DFT results

With hybrid DFT (HSE06), we obtain for a N atom occupying an O lattice site adjacent to an interstitial Cu atom in alpha-Al2O3 (charge -1, spin 1/2, about C1 symmetry, nucleus: O with 3 Al at 1.82 to 1.88 Å and 1 Cu at 2.01 Å, 2.53 Å from the atom with the most spin) (remark: this charge is never the stable one) a ¹⁷O hyperfine coupling (Axx + Ayy + Azz)/3 of -168 MHz, a ¹⁷O dipolar hyperfine coupling T (A∥ = a_iso + 2T) of -18.6 MHz, a ¹⁷O NQCC of 2.22 MHz, a ηQ of 0.80, a Voronoi spin population of the atom of 0.125 electrons and a s-projected spin magnetization within the atom's PAW sphere of 0.018 electrons. Calculations on a Rh atom occupying a Zr lattice site in monoclinic ZrO2 (P21/c, No. 14) (charge +2, spin 3/2, about C1 symmetry, nucleus: O with 4 Zr at 2.16 to 2.32 Å, 4.81 Å from the atom with the most spin) with hybrid DFT (HSE06) (remark: a lower, rearranged state exists) yield a ¹⁷O hyperfine coupling (Axx + Ayy + Azz)/3 of -1.86 MHz, a ¹⁷O dipolar hyperfine coupling T (A∥ = a_iso + 2T) of -1.48 MHz, a ¹⁷O NQCC of -0.75 MHz, a ηQ of 0.80, a Voronoi spin population of the atom of 0.022 electrons and a s-projected spin magnetization within the atom's PAW sphere of 0.001 electrons. Calculations on a C atom occupying a N lattice site adjacent to an O atom occupying a N lattice site in AlN (charge -1, spin 1/2, about Cs symmetry, nucleus: O with 4 Al at 1.84 to 2.03 Å, part of the defect, 2.02 Å from the atom with the most spin) with PBEsol on HSE06 geometries (remark: this charge is never the stable one) yield a ¹⁷O hyperfine coupling (Axx + Ayy + Azz)/3 of -215 MHz, a ¹⁷O dipolar hyperfine coupling T (A∥ = a_iso + 2T) of -8.27 MHz, a ¹⁷O NQCC of -0.21 MHz and a Voronoi spin population of the atom of 0.095 electrons. Calculations on a Mg atom occupying a Hf lattice site adjacent to a Nb atom occupying a Hf lattice site in monoclinic HfO2 (charge -2, spin 1/2, about C1 symmetry, nucleus: O with 3 Hf at 2.15 to 2.25 Å and 1 Nb at 2.18 Å, 2.18 Å from the atom with the most spin) with PBEsol on HSE06 geometries yield a ¹⁷O hyperfine coupling (Axx + Ayy + Azz)/3 of 2.49 MHz, a ¹⁷O dipolar hyperfine coupling T (A∥ = a_iso + 2T) of -3.92 MHz, a ¹⁷O NQCC of -1.05 MHz and a Voronoi spin population of the atom of 0.039 electrons. With hybrid DFT (HSE06), we obtain for a F atom occupying an O lattice site adjacent to a N atom occupying an O lattice site in rutile SnO2 (P42/mnm, No. 136) (charge +1, spin 1/2, about C2v symmetry, nucleus: O with 3 Sn at 2.05 to 2.07 Å, 3.43 Å from the atom with the most spin, mean of 2 alike) a ¹⁷O hyperfine coupling (Axx + Ayy + Azz)/3 of 0.13 MHz, a ¹⁷O dipolar hyperfine coupling T (A∥ = a_iso + 2T) of -0.80 MHz, a ¹⁷O NQCC of 6.50 MHz, a ηQ of 0.15, a Voronoi spin population of the atom of 0.003 electrons and a p contribution to the site's PAW-sphere spin magnetisation of 0.003 electrons. With DD-PBE0 on HSE06 geometries, we obtain for a La atom occupying a Zr lattice site adjacent to a Sr atom occupying a Hf lattice site in ordered Hf0.5Zr0.5O2 (Pc, No. 7) (polar orthorhombic phase, Hf and Zr in alternate (001) planes, charge 0, spin 1/2, about C1 symmetry, nucleus: O with 2 Zr at 2.06 to 2.13 Å and 1 Hf at 2.15 Å, 2.75 Å from the atom with the most spin) (remark: the defect's images may have set the spin's place) a ¹⁷O hyperfine coupling (Axx + Ayy + Azz)/3 of -3.68 MHz, a ¹⁷O dipolar hyperfine coupling T (A∥ = a_iso + 2T) of -4.59 MHz, a ¹⁷O NQCC of 1.17 MHz and a Voronoi spin population of the atom of 0.025 electrons. Calculations on an Al atom occupying a Ge lattice site adjacent to an Al atom occupying a Ge lattice site in hexagonal GeO2 (charge -1, spin 1/2, about C1 symmetry, nucleus: O with 1 Ge at 1.71 Å and 1 Al at 1.73 Å, 2.73 Å from the atom with the most spin) with hybrid DFT (HSE06) yield a ¹⁷O hyperfine coupling (Axx + Ayy + Azz)/3 of -8.86 MHz, a ¹⁷O dipolar hyperfine coupling T (A∥ = a_iso + 2T) of -8.16 MHz, a ¹⁷O NQCC of -6.10 MHz, a ηQ of 0.07, a Voronoi spin population of the atom of 0.045 electrons and a s-projected spin magnetization within the atom's PAW sphere of 0.001 electrons. With hybrid DFT (HSE06), we obtain for a S atom occupying an O lattice site adjacent to a vacancy on the Si sublattice in alpha-quartz SiO2 (P3221, No. 154) (charge +1, spin 1/2, about C1 symmetry, nucleus: O with 1 S at 1.59 Å and 1 Si at 1.66 Å, 1.59 Å from the atom with the most spin) (remark: this charge is never the stable one) a ¹⁷O hyperfine coupling (Axx + Ayy + Azz)/3 of -2.11 MHz, a ¹⁷O dipolar hyperfine coupling T (A∥ = a_iso + 2T) of -10.9 MHz, a ¹⁷O NQCC of -8.95 MHz, a ηQ of 0.44, a Voronoi spin population of the atom of 0.057 electrons and a s-projected spin magnetization within the atom's PAW sphere of 0.001 electrons. Calculations on N on O's site next to N on O's site in MgO (Fm-3m) (charge +1, spin 1/2, about D2h symmetry, nucleus: O with 6 Mg at 2.05 to 2.19 Å, 2.78 Å from the atom with the most spin, mean of 4 alike) with DD-PBE0 on HSE06 geometries (remark: this charge is never the stable one) yield a ¹⁷O hyperfine coupling (Axx + Ayy + Azz)/3 of 3.61 MHz, a ¹⁷O dipolar hyperfine coupling T (A∥ = a_iso + 2T) of -1.61 MHz and a Voronoi spin population of the atom of 0.007 electrons. Calculations on a F atom occupying an O lattice site adjacent to a vacancy on the O sublattice in zircon-type HfSiO4 (charge -2, spin 1/2, about Cs symmetry, nucleus: O with 1 Si at 1.75 Å and 2 Hf at 2.08 to 2.20 Å, 3.91 Å from the atom with the most spin, mean of 2 alike) with r²SCAN on HSE06 geometries (remark: in a test radical the isotropic part was over 25% off the all-electron value) yield a ¹⁷O hyperfine coupling (Axx + Ayy + Azz)/3 of -25.6 MHz and a ¹⁷O dipolar hyperfine coupling T (A∥ = a_iso + 2T) of -1.73 MHz. With r²SCAN on HSE06 geometries, we obtain for an Ag atom occupying a Ti lattice site in rutile TiO2 (charge 0, spin 1/2, about D2h symmetry, nucleus: O with 2 Ti at 1.92 to 2.01 Å and 1 Ag at 2.01 Å, 2.01 Å from the atom with the most spin, mean of 4 alike) (remark: this charge is never the stable one; in a test radical the isotropic part was over 25% off the all-electron value) a ¹⁷O hyperfine coupling (Axx + Ayy + Azz)/3 of -14.7 MHz and a ¹⁷O dipolar hyperfine coupling T (A∥ = a_iso + 2T) of -6.27 MHz. With DD-PBE0 on HSE06 geometries, we obtain for a Zn atom occupying a Ga lattice site adjacent to a Zn atom occupying a Ga lattice site in beta-Ga2O3 (C2/m, No. 12) (charge -1, spin 1/2, on the Ga site with 4 O at a mean 1.84 Å and the Ga site with 4 O at a mean 1.84 Å, about Cs symmetry, nucleus: O with 3 Ga at 1.85 to 1.99 Å, 2.55 Å from the atom with the most spin) a ¹⁷O hyperfine coupling (Axx + Ayy + Azz)/3 of -25.2 MHz, a ¹⁷O dipolar hyperfine coupling T (A∥ = a_iso + 2T) of -16.1 MHz, a ¹⁷O NQCC of 4.31 MHz and a Voronoi spin population of the atom of 0.089 electrons.